PET-OMat-S (machine-learned potential) gives the (100) face of HfNi$_{2}$Si$_{2}$ in No. 139 (7.5 Å film) a surface energy of 2.10 J m⁻². SevenNet-0 (machine-learned potential) predicts that the (100) surface of RuO2 in P42/mnm (8.9 Å film) has a surface energy of 1.40 J m⁻².